At the LAK on r2SCAN geometries level, an In atom (bonded to 6 O; 3.70 Å from the defect) at an O vacancy holding one H (charge -1; as H on metal; the missing O was bonded to 3 In and 1 Zn; nearest metals In at 2.1 Å, In at 2.1 Å, Zn at 2.2 Å, In at 2.6 Å and Zn at 3.7 Å) in a-In–Ga–Zn–O with cation ratio In:Ga:Zn = 10:1:1 (remark: such values missed their lab check, which had only other elements; a learned potential made the glass; it may ionize in a larger cell; metals trap two of the electrons, and in HSE06 such forms are almost never as stable as charge +1) shows a ¹¹⁵In quadrupolar coupling constant C_Q of -99 MHz. At the r2SCAN level, an In atom (neighbours O at 2.08, 2.12, 2.25 and 2.27 Å; H at 1.75 Å; nearest metal Ga at 3.28 Å; 1.75 Å from the defect) at an O vacancy with one H 2.9 Å away (charge -1; as H on metal; the missing O was bonded to 1 In and 2 Ga; the metals nearest to the vacant site are Ga at 1.4 Å, Ga at 1.6 Å, In at 2.2 Å, Ga at 2.8 Å and Ga at 3.5 Å) in amorphous In-Ga-Zn oxide (In:Ga:Zn = 2:3:1) (remark: such values missed their lab check, which had only other elements; a learned potential made the glass; metals trap two of the electrons, and in HSE06 such forms are almost never as stable as charge +1) shows a ¹¹⁵In quadrupolar coupling constant C_Q of -364 MHz and an electric-field-gradient (EFG) asymmetry η of 0.09. At the HSE06 on r2SCAN geometries level, an In atom (bonded to 6 O; 2.67 Å from the defect) at interstitial H (charge +1; as a hydroxyl; nearest metals In at 2.6 Å, Zn at 2.7 Å, In at 2.7 Å, Ga at 2.7 Å and In at 3.0 Å) in amorphous In-Ga-Zn oxide (In:Ga:Zn = 2:1:2) (remark: such values missed their lab check, which had only other elements; a learned potential made the glass) shows a ¹¹⁵In quadrupolar coupling constant C_Q of -106 MHz. According to LAK on r2SCAN geometries, an In atom (with a share of the trapped electrons; neighbours O at 2.14, 2.18, 2.21 and 2.33 Å; nearest metal In at 2.94 Å; 1.91 Å from the defect) at an O vacancy (charge 0; the missing O was bonded to 2 In and 1 Zn; nearest metals In at 1.5 Å, In at 1.9 Å, Zn at 2.1 Å, Zn at 3.6 Å and In at 3.6 Å) in amorphous In-Zn oxide (In:Zn = 2:1) (remark: such values missed their lab check, which had only other elements; a learned potential made the glass; includes a lasting rearrangement of the glass) has a ¹¹⁵In quadrupolar coupling constant C_Q of -280 MHz and an electric-field-gradient (EFG) asymmetry η of 0.18.